First-principles data

HSE06 on r2SCAN geometries predicts that interstitial La in amorphous MgAl₂O₄ (q = +3, EF = Eg/2 above the VBM, average of the lowest-energy sites of all cells) (remark: not checked against measurements; a learned potential made the glass) has a solution energy (against a free La atom) of -7.80 eV. r2SCAN-D4//ωB97X-D3(BJ) gives the gas-phase dissociative ionization e⁻ + Co(vtms)(CO)2(NO) → Co(vtms)(CO)(NO)⁺ (rearranged) + CO + 2 e⁻ (vtms: vinyltrimethylsilane) (remark: not checked against measurements) a thermochemical threshold energy at 0 K of 8.66 eV. rev-vdW-DF2 gives a 3-atom Ti cluster on bare β-Si₃N₄(0001) (energetically lowest form found, including reactive binding to the surface) (remark: the same calculation in r2SCAN+rVV10 missed its lab check; may include a change of the surface itself; it reacts with the surface, and a lower structure may well be missing; the surface is metastable, as it has a lower form) a binding energy per atom against isolated adatoms (positive if bound) of -0.49 eV, an energy per atom relative to the bulk metal of -1.91 eV and a binding energy per atom against free atoms (positive if bound) of 7.29 eV. ωB97M-V//ωB97X-D3(BJ) gives the gas-phase reaction Hf(CH3O)3Cp + Si(OH)(NH2)3 → Hf(OSi(NH2)3)(CH3O)2Cp + CH3OH (second reactant: a molecular model of a silanol on nitride; surface modeled: silicon nitride) (remark: not checked against measurements) a Gibbs energy of reaction at 100 °C and 1 bar of -10.3 kJ/mol, a Gibbs energy of reaction at 200 °C and 1 bar of -6.8 kJ/mol, a Gibbs energy of reaction at 300 °C and 1 bar of -3.2 kJ/mol and a Gibbs energy of reaction at 400 °C and 1 bar of 0.5 kJ/mol. r2SCAN on r2SCAN+rVV10 geometries predicts that an unsupported (101) nanosheet comprising 4 cationic layers of orthorhombic Pca21-HfO₂ (polar axis [001], coverage of 3 H₂O per 36 Å² on each face, with 1 H⁺ per 36 Å² shifted from the positive face to the negative face) (remark: not checked against measurements; the bare film is only metastable) has an energy change from the bare film (per cell, taking up H2O, negative if favorable) of -9.520 eV. PBE0-D3(BJ) on r2SCAN+rVV10 geometries predicts that one Kr atom in Nb₂O₅ with an amorphous structure (remark: not checked against measurements; a learned potential made the glass) has a solution energy at the lowest site (from the free gas, negative if bound, median over 5 cells) of 0.32 eV. r2SCAN+rVV10//rev-vdW-DF2 predicts that Cl loss from adsorbed RhCl₃ to give RhCl₂* and Cl* on the Al/Rh termination of RhAl(110) after preadsorption of 7.9 CH₃/nm² (slab area 1.01 × 10⁻¹⁴ cm² per cell) (remark: the same calculation in rev-vdW-DF2 missed its lab check on clean surfaces' barriers) has an energy of the transition state less that on the clean surface, both relative to the gas of 2.77 eV. r2SCAN+rVV10 on rev-vdW-DF2 geometries gives an ordered monolayer of the thiol C6H5F9S (R-SH → RS* + H*, R = 1H,1H,2H,2H-perfluorohexyl, H* on a surface anion) on pristine (110) surface of rutile SnO₂ (grafting density 3.11 molecules/nm², 2 per simulation cell) (remark: this kind of calculation missed its lab check; sensitive to the slab's thickness; such changes were mostly too negative) a change in work function on coating (the step in the vacuum level, with no band bending) of 0.09 eV. PBEsol predicts that the 180° domain wall on (21-30) in wurtzite CuBr (an IDB* with a kink every 2½ cells, whose step moves those kinks) (remark: not checked against measurements; the functionals may have ended in unlike forms of the wall) has a wall energy of -9 mJ/m². HSE06 predicts that Zn-site Nb (NbZn) in sphalerite (ZnS) (remark: less sure for a partly filled d or f shell; the host's gap may be too narrow) has a transition level above valence band (+2/+1) of 0.74 eV, a transition level below conduction band (+2/+1) of 2.64 eV, a transition level above valence band (+1/0) of 2.71 eV and a transition level below conduction band (+1/0) of 0.67 eV. r2SCAN+rVV10//rev-vdW-DF2 gives the reaction SiCl3OC(CH3)(CHC(CH3)(O))* → acac* + SiCl3* on Ni/Si-terminated NiSi(010) (axes b < a < c) (acac: acetylacetonate) (remark: not checked against measurements; a lower, chelated state may have been missed) a reaction energy (each species adsorbed separately) of -1.18 eV. B2GP-PLYP-D3(BJ)//ωB97X-D3(BJ) gives the gas-phase ion-pair formation e⁻ + P(SMe)3 → P(SMe)2⁺ + SMe⁻ + e⁻ (remark: not checked against measurements) a thermochemical threshold energy at 0 K of 7.54 eV. DD-r2SCAN predicts that a F–Ge defect pair (FC–GeSi) in 4H-SiC (lowest formation energy configuration for each q) (remark: not checked against measurements) has a lowest principal value of the elastic dipole (positive if it expands the crystal) (charge +3, Fermi level at the valence band top) of 0.5 eV, a middle principal value of the elastic dipole (positive if it expands the crystal) (charge +3, Fermi level at the valence band top) of 14.5 eV and a highest principal value of the elastic dipole (positive if it expands the crystal) (charge +3, Fermi level at the valence band top) of 16.8 eV. r2SCAN-D4//ωB97X-D3(BJ) gives the gas-phase ion-pair formation e⁻ + MnCp(CO)(PH3) → MnCp(PH3)⁻ (as loosely held pieces) + CO⁺ + e⁻ (remark: not checked against measurements; a ground state's spin is unsure) a thermochemical threshold energy at 0 K of 15.44 eV. r2SCAN molecular dynamics predicts that one impact of a neutral 50 eV Ar atom on amorphous SiO2 with 1.4 free OH per nm² (incident at 75° from the normal, on a line that passes 1.09 Å from O 0.7 Å below the top and 0.87 Å from Si 1.7 Å below the top, slab at 0 K, depths below the host's highest atom, negative above it) (remark: one trajectory, not a mean; a learned potential made the glass) has a depth of the projectile (at 0.8 fs) of -3.36 Å, a depth of the projectile (at 5 fs) of -3.20 Å, a depth of the projectile (at 9.2 fs) of -3.03 Å, a depth of the projectile (at 13.4 fs) of -2.86 Å, a depth of the projectile (at 17.6 fs) of -2.69 Å and a depth of the projectile (at 21.7 fs) of -2.53 Å. RPBE//rev-vdW-DF2 predicts that the reaction Ru(cymene)(chd)* → Ru(chd)* + cymene* on Ru(10-15) precovered with 5.9 O per nm² (1.69 nm² cell, chd: 1,3-cyclohexadiene, cymene: p-cymene) (remark: the barrier may be far too high, as the path may not begin at the reactant's lowest pose; the layer rearranges into a higher form than its reference, and a lower one may exist; the search may have missed a lower arrangement of the layer; the path may rise further; only an estimate, as no saddle converged) has an energy of the transition state relative to the gas-phase reactant of 1.19 eV.